Simulation summary

r2SCAN+rVV10 run on Co(CO)3(NO) adsorbed on bare Ge(100), with buckled dimers (p(2×2)), coverage 0.78 per nm², intact finished: surface preparation energy (distortion to the adsorption geometry) = 0.48 eV, adsorbate strain energy (distortion/interaction analysis) = 1.42 eV, interaction energy of the deformed adsorbate and surface = -2.99 eV, nonlocal dispersion contribution to the adsorption energy = -0.39 eV